{"formula": "clean GaAs(110)", "case": "reaction Sb2(g) → Sb2* (adsorption of a growth species), 1.35 nm² cell", "xc": "r²SCAN+rVV10", "remark": "not checked against measurements", "adsorption energy (negative if bound) [eV]": -1.83}
{"formula": "clean InN(10-10)", "case": "reaction AlCH3(g) → AlCH3* (adsorption of a growth species), 1.61 nm² cell", "xc": "rev-vdW-DF2//r²SCAN+rVV10", "remark": "not checked against measurements", "adsorption energy (negative if bound) [eV]": -3.99}
{"formula": "atomic S on the Si/Ti-terminated C54-TiSi2(131) surface", "case": "cell axes ordered a < b < c, 1.4 S/nm², global-minimum site", "xc": "BEEF-vdW on rescaled rev-vdW-DF2 geometries", "remark": "the same calculation in rev-vdW-DF2 missed its lab check on pure metals", "adsorption energy (S taken from gaseous H2S minus H2, negative if exothermic) [eV]": -2.23}
{"formula": "single He atom on free-standing monolayer 1H-MoS2 with O substituting one S in the top layer", "xc": "RPBE-D3(0) on r²SCAN+rVV10 geometries", "remark": "r2SCAN+rVV10 missed its lab check on the few such cases measured", "adsorption energy (in its physisorption well on the upper side, negative if bound) [eV]": -0.033}
{"formula": "atomic Cl on the Co/Si-terminated CoSi2(110) surface", "case": "1.2 Cl atoms/nm², most stable site", "xc": "RPBE on rescaled rev-vdW-DF2 geometries", "remark": "the same calculation in rev-vdW-DF2 missed its lab check on pure metals", "adsorption energy (Cl taken from gaseous HCl minus ½ H2, negative if exothermic) [eV]": -0.67}
{"formula": "one N2 molecule on free-standing monolayer h-BN with a triangular 16-atom hole (ten B and six N) whose 12 rim atoms are replaced by O", "case": "relaxed defect asymmetric between its two sides, one designated the upper", "xc": "RPBE-D3(0) on r²SCAN+rVV10 geometries", "remark": "r2SCAN+rVV10 missed its lab check on the few such cases measured", "adsorption energy (in its physisorption well on the way in from above, negative if bound) [eV]": -0.143}
{"formula": "atomic S on the Mo/Si-terminated tetragonal MoSi2(110) surface", "case": "1.9 × 10¹⁴ S atoms/cm², lowest-energy position", "xc": "r²SCAN+rVV10 on rescaled rev-vdW-DF2 geometries", "remark": "the same calculation in rev-vdW-DF2 missed its lab check on pure metals", "adsorption energy (S taken from gaseous H2S minus H2, negative if exothermic) [eV]": -2.14}
{"formula": "clean InAs (110) facet", "case": "reaction As4(g) → As4* (adsorption of a growth species), surface supercell of 1.57 nm²", "xc": "rev-vdW-DF2//r²SCAN+rVV10", "remark": "not checked against measurements", "adsorption energy (negative if bound) [eV]": -0.73}